PBE0 gives rhombohedral PbCO3 (R-3c) a formation enthalpy of -1.40 eV/atom. Experiment gives PbCO3 (orthorhombic, Pnma) a formation enthalpy of -699.1 kJ/mol (298 K).
HSE06 predicts that triclinic Ca3Sm2Tc3O12 (P-1) has a formation enthalpy of -2.56 eV/atom.
r²SCAN+D4 predicts that ZrNCl (P3m1) has a formation enthalpy of -1.92 eV/atom.
r2SCAN predicts that AgIn3Bi (P4/nmm) has a formation enthalpy of -0.03 eV/atom.
r²SCAN+U predicts that rhombohedral Cs4Co3F12 (R-3m) has a formation enthalpy of -2.60 eV/atom.
PBE predicts that hexagonal UOs3B2 (P6/mmm) has a formation enthalpy of -0.33 eV/atom.
r2SCAN predicts that rhombohedral Pd2RhSe6 (R-3) has a formation enthalpy of -0.37 eV/atom.
r²SCAN+U predicts that KFeO3 (P63/mmc) has a formation enthalpy of -1.33 eV/atom.
PBE gives monoclinic Na3Gd3Mg2S8 (C2/m) a formation enthalpy of -1.70 eV/atom.
r²SCAN+D4 gives Si2N2H3Cl13 (P1) a formation enthalpy of -0.76 eV/atom.
r²SCAN+U predicts that UVF6 (R-3) has a formation enthalpy of -3.61 eV/atom.
r²SCAN+U predicts that hexagonal Rb3CoO3Br (P63/m) has a formation enthalpy of -1.51 eV/atom.